Q: What does r²SCAN+rVV10 give for TiCs₂Te₃ (Cmcm, orthorhombic)?
A: The energy of formation is -1.15 eV/atom.

Task: estimate the DFT (r2SCAN) result for Zr₄ON₃ (Cmmm, orthorhombic).
Answer: energy of formation -2.11 eV/atom

Task: estimate the DFT (r2SCAN) result for Ba5TaMo4O9F21 (P1).
Answer: energy of formation -3.26 eV/atom

Q: What does DFT (r2SCAN) give for Na4Pd2Pt2InGa (P2/m)?
A: The energy of formation is -0.36 eV/atom.

Task: estimate the DFT (r2SCAN) result for ZnCo₂Mo (Fm3̄m, cubic).
Answer: energy of formation 0.04 eV/atom

Task: estimate the r²SCAN+U result for LiTl2CeF6 (Fm-3m).
Answer: energy of formation -3.09 eV/atom

Task: estimate the DFT (r2SCAN) result for GaNbTi₃Ge₇ (C2, monoclinic).
Answer: energy of formation -0.38 eV/atom

Q: What does r²SCAN+rVV10 give for GaNaS₂ (C2, monoclinic)?
A: The energy of formation is -1.14 eV/atom.

Task: estimate the B3LYP result for Rh2As (Fm-3m).
Answer: energy of formation -0.60 eV/atom

Task: estimate the DFT (r2SCAN) result for NdKTe₂ (R3̄m, rhombohedral).
Answer: energy of formation -1.69 eV/atom

Q: What does DFT (r2SCAN) give for Pt₄ThK (R3̄m, rhombohedral)?
A: The energy of formation is -0.78 eV/atom.

Q: What does DFT (r2SCAN) give for MgSb₂S₄ (Pnma, orthorhombic)?
A: The energy of formation is -0.69 eV/atom.

Task: estimate the r²SCAN+U result for Mn₂As₂O₇ (C2/c, monoclinic).
Answer: energy of formation -1.75 eV/atom

Q: What does DFT (PBEsol) give for Mo3N4 (Pm-3m)?
A: The energy of formation is -0.31 eV/atom.

Q: What does DFT (r2SCAN) give for Be2Si2SbAs3 (Pc)?
A: The energy of formation is -0.18 eV/atom.

Q: What does r²SCAN+rVV10 give for Lu₂PbSe₄ (Pnma, orthorhombic)?
A: The energy of formation is -1.68 eV/atom.

Task: estimate the r²SCAN+U+rVV10 result for NiMgO₃ (P3̄1c, trigonal).
Answer: energy of formation -1.64 eV/atom

Q: What does DFT (r2SCAN) give for Na3GaO3 (P21/c)?
A: The energy of formation is -1.80 eV/atom.

Task: estimate the DFT (r2SCAN) result for Ga₂NiMn (C2/m, monoclinic).
Answer: energy of formation -0.26 eV/atom

Q: What does DFT (r2SCAN) give for LaCu3Ni4O12 (Im-3)?
A: The energy of formation is -1.29 eV/atom.

Q: What does DFT (r2SCAN) give for WSb₂O₆ (P4₂/mnm, tetragonal)?
A: The energy of formation is -1.67 eV/atom.

Q: What does DFT (r2SCAN) give for FeMnSi₂ (P2₁, monoclinic)?
A: The energy of formation is -0.29 eV/atom.

Q: What does r²SCAN+rVV10 give for SnO₂ (Pnma, orthorhombic)?
A: The energy of formation is -1.90 eV/atom.
Experimentally, SnO2 (P42/mnm) has a formation enthalpy of -579 kJ/mol (298 K).

Q: What does r²SCAN+rVV10 give for AsPSe₃ (P2₁/c, monoclinic)?
A: The energy of formation is -0.10 eV/atom.